## SrTiO$_3$ (amorphous), reaction Ti-O + HCl → Ti-Cl + H-O of one molecule with one Ti-O bond, one site chosen for a low-lying TS, bond length 1.8 Å, attacked Ti neighbors: 5 O, leaving O neighbors: 2 Ti + 1 Sr, angles to the bond: 95°, 143°
PBE0-D3(BJ) on r2SCAN+rVV10 geometries results
remark: a learned potential made the glass; the molecule falls apart with no barrier; the attacked bond doesn't fully break
calculated gap of the cell at Γ (in the product): 5.52 eV

## La$_2$Hf$_2$O$_7$ (amorphous), reaction La-O + H2O → La-OH + H-O of one molecule with one La-O bond, a 2.5-Å bond chosen so that the product is low in energy, with 7 O on the attacked La and 2 Hf plus 1 La on the leaving O at 105° and 108° to the bond
PBE0-D3(BJ) on r2SCAN+rVV10 geometries results
remark: a learned potential made the glass; the attacked bond doesn't fully break
calculated gap of the cell at Γ (at the transition state): 5.84 eV
calculated gap of the cell at Γ (in the product): 6.11 eV

## amorphous HfSiO4, reaction Si-O + CH3OH → Si-OCH3 + H-O of one molecule with one Si-O bond, at one 1.62 Å bond picked as typical, with the attacked Si bonded to 4 O, and the leaving O to 2 Si at an angle of 133° to the bond
PBE0-D3(BJ) on r2SCAN+rVV10 geometries results
remark: a learned potential made the glass
calculated gap of the cell at Γ (before the molecule comes): 6.57 eV
calculated gap of the cell at Γ (with the molecule beside it, before it reacts): 5.79 eV
calculated gap of the cell at Γ (at the transition state): 6.34 eV
calculated gap of the cell at Γ (in the product): 6.20 eV